Calculated properties

We ran HSE06 ΔSCF on r2SCAN+rVV10 geometries on a C atom (in C2H6Ga; bonded to 3 H and Ga; one of 2 alike) of the adsorbed product of the step O-H* + GaMe3 → O-GaMe2* + CH4 on hydroxyl-terminated α-Al₂O₃(0001) at a bridging OH coverage of 15.3 nm⁻² (adsorbate coverage of 0.73 per nm²) (remark: not checked against measurements; the product may have lower forms) and found that its C 1s core-electron binding energy shift (ΔCEBE) from C attached to 3 H and one Ga in gaseous Me3Ga is -1.99 eV. We ran RPBE//rev-vdW-DF2 on the reaction RhCl3* + H* → RhCl2* + HCl* on Al/Rh-terminated RhAl(110) precovered with 11.9 H per nm² (1.01 nm² cell) (remark: it may split as it lands; the layer rearranges into a higher form than its reference, and a lower one may exist) and found that its ΔE‡ from the separately adsorbed reactants is 1.54 eV.